DFT results

According to r2SCAN + dilute-defect thermodynamics, nickel monosilicide (No. 62) (0.2 at.% excess Si) (remark: this method missed its lab check on diffusion in compounds; a lower path may exist) has a Q_eff for Ni vacancy-mediated diffusion, ∥ b, 300 °C (E_f + Em) of 2.25 eV and a total effective activation energy Qb for diffusion parallel to the b axis by the Si antisite/vacancy defect pair at 300 °C, sum of formation and migration terms of 1.93 eV.

According to r2SCAN + dilute-defect thermodynamics, trinickel silicide (No. 221) (0.2 at.% excess Ni) (remark: this method missed its lab check on diffusion in compounds; uses lower magnetic states in which it wasn't relaxed) has a Q_eff (E_f + Em) for diffusion via Ni vacancies at 300 °C of 2.83 eV, a Q_eff (E_f + Em) for diffusion via Si vacancies at 300 °C of 3.58 eV, an effective activation energy for diffusion via the Ni antisite-vacancy pair at 300 °C (formation + migration) of 3.26 eV, an effective activation energy for diffusion via the Si antisite-vacancy pair at 300 °C (formation + migration) of 4.70 eV, an effective diffusion activation energy at 300 °C, divacancy mechanism, including formation and migration terms of 3.84 eV and a total effective activation energy Q for diffusion by Ni_i at 300 °C, sum of interstitial formation and migration terms of 3.57 eV.

At the PBEsol + dilute-defect thermodynamics level, dinickel silicide (No. 62) (0.2 at.% excess Si) (remark: the same calculation in r2SCAN missed its lab check on diffusion in compounds) shows an apparent activation energy for diffusion parallel to c by the Ni vacancy mechanism at 300 °C, formation and migration energies combined of 1.25 eV, an effective activation energy for diffusion along c via the Si antisite-vacancy pair at 300 °C (formation + migration) of 1.37 eV, an effective diffusion activation energy, interstitial Ni, c direction, 300 °C, including formation and migration contributions of 4.47 eV and an effective diffusion activation energy, interstitial Si, c direction, 300 °C, including formation and migration contributions of 3.59 eV.